Compound, Case, Method, Remark, Result
amorphous InZnO_x (In/Zn = 1/5), "O atom (bonded to 4 Zn; to 5 Zn without the defect; 2.62 Å from the defect) at an O vacancy holding one H (charge +1; as H on metal; the missing O was bonded to 4 Zn; nearest metals Zn at 2.0 Å, Zn at 2.1 Å, Zn at 2.2 Å, Zn at 2.6 Å and Zn at 3.6 Å)", DFT-r2SCAN, such values missed their lab check; a learned potential made the glass; includes a lasting rearrangement of the glass, electric quadrupole coupling constant C_Q of the O-17 nucleus 3.20 MHz; η_Q 0.55
clean Ir(111) surface, "surface Ir atom (bonded to 9 Ir, and to Cl of the adsorbate; 0.1 Å above the adsorbate-free surface's top heavy atom; one of 2 alike) beside intact adsorbed TaCl5, coverage 0.98 per nm²", RPBE ΔSCF on r2SCAN+rVV10 geometries, "its lab check passed, but had no case like this", Ir 4f7/2 core-electron binding energy (CEBE) from E_F on a scale anchored to one measured line 60.60 eV; Ir 4f7/2 CLS relative to the substrate component -0.20 eV
gas-phase reaction AsH2(NHtBu) → AsH + tBuNH2, -, transition-state theory on PBE0-D3(BJ), not checked against measurements; the products need a change of spin, log10 of the high-pressure-limit rate constant in s⁻¹ at 200 °C -6.4; log10 of the high-pressure-limit rate constant in s⁻¹ at 300 °C -3.0; log10 of the high-pressure-limit rate constant in s⁻¹ at 400 °C -0.5
amorphous Si3N4 with 4.3 NH2 and 4.3 NH per nm², "reaction [C2H3O2]* + Mo(NMe2)4 → NMe2* + [C2H3O2]Mo(NMe2)3 (Mo(NMe2)4 = tetrakis(dimethylamido)molybdenum) at a full inhibitor layer of acetic acid (bound by AcOH + NH2* → C2H3O2* + NH3; 4.3 per nm²), less one molecule per cell,, 1.16 nm² cell", HSE06-D3(BJ)//r2SCAN+rVV10, not checked against measurements; an unconfirmed saddle; its edge-sharing tetrahedra may be unusually reactive; one patch of a glass that a learned potential made; the slab has a lower form, apparent barrier (transition state vs. separated reactants) 1.74 eV; activation energy from the adsorbed state 2.60 eV
formation of Al(CH3)2 and SiH3Cl from Al(CH3)2Cl and SiH3 via gas-phase abstraction, -, PBE0-D3(BJ) on a saddle from the learned potential OrbMol-v2, not checked against measurements; DFT didn't confirm this saddle, electronic energy of the doublet transition state relative to the separated reactants 24.9 kJ mol⁻¹
reaction NH3* + Cl* → NH2* + HCl* on Si-terminated TaSi2(10-12), -, optB88-vdW//rev-vdW-DF2, the same calculation in rev-vdW-DF2 missed its lab check, E_a relative to separately adsorbed reactants 1.25 eV
"Si-O hydrolysis aided by H2PO4⁻ (aqueous, SiO2 modeled as the cluster SiF3-OSi(OH)3)", "3 further explicit waters, etchant at 1 mol/L, associative path", PBE0-D3(BJ)/SMD//B3LYP-D4, this method missed its lab check, free energy of the pre-reaction complex with respect to the isolated reactants at 25 °C -6.6 kJ mol⁻¹; relative free energy ΔG of the adduct IM1 at 25 °C (separated reactants taken as zero) -11.4 kJ mol⁻¹; Gibbs free energy of the second intermediate (adduct) relative to the separated reactants at 25 °C -28.5 kJ mol⁻¹; Gibbs energy ΔG at 25 °C of the third intermediate (an adduct) referenced to infinitely separated reactants 16.4 kJ mol⁻¹; G(TS4) − G(separated reactants) for Si-O cleavage at 25 °C 20.5 kJ mol⁻¹; Gibbs energy ΔG of the post-reactive complex relative to the reactants at infinite separation (25 °C) -1.4 kJ mol⁻¹
fully dehydroxylated α-quartz SiO2(0001) surface terminated by siloxane bridges, "reaction BCl3 → BCl2* + Cl* (dissociative adsorption), 1.44 nm² cell", HSE06-D3(BJ)//r2SCAN+rVV10 with a ωB97M-V cluster correction, not checked against measurements, reactant adsorption energy (negative if bound) -0.42 eV